{"formula": "Zn2Sn2P3Sb", "sg": "C2", "xc": "r²SCAN0+SOC", "calculated band gap E_g [eV]": 1.88}
{"formula": "MgTiNiCu", "sg": "F-43m", "xc": "r²SCAN", "calculated band gap E_g [eV]": 0.00}
{"formula": "ReMo2S3Se2Te", "sg": "Cm", "xc": "vdW-DF3-opt1", "calculated band gap E_g [eV]": 0.00}
{"formula": "VSeTe", "sg": "#156", "xc": "MS2", "calculated band gap E_g [eV]": 0.00}
{"formula": "TaZr2C3", "sg": "#129", "xc": "HSE", "calculated band gap E_g [eV]": 0.00}
{"formula": "BaAg3Ge", "sg": "I4mm", "xc": "HSE", "calculated band gap E_g [eV]": 0.00}
{"formula": "Sc2In3Ga3N8", "sg": "#156", "xc": "r²SCAN", "calculated band gap E_g [eV]": 0.92}
{"formula": "VC (vanadium(IV) carbide)", "sg": "#63", "case": "cell parameters taken from VB", "xc": "HSEsol", "calculated band gap E_g [eV]": 0.00, "experiment": "unstrained VC (NaCl type, Fm-3m): band gap 0 eV (a metal, no gap)"}
{"formula": "SrZnSb", "sg": "#194", "xc": "BEEF-vdW", "calculated band gap E_g [eV]": 0.00}
{"formula": "BP (boron monophosphide)", "sg": "#194", "case": "at 2 gigapascals", "xc": "HSE12s", "calculated band gap E_g [eV]": 0.00, "experiment": "BP (F-43m) at ambient pressure: band gap 2.0 eV (298 K)"}
{"formula": "Nb3As", "sg": "#223", "xc": "HSEsol", "calculated band gap E_g [eV]": 0.00, "experiment": "Nb3As (Ti3P type, P42/n): band gap 0 eV (a metal, no gap)"}
{"formula": "BaAg2TiF8", "sg": "#10", "case": "at 4 gigapascals", "xc": "HISS", "calculated band gap E_g [eV]": 4.19}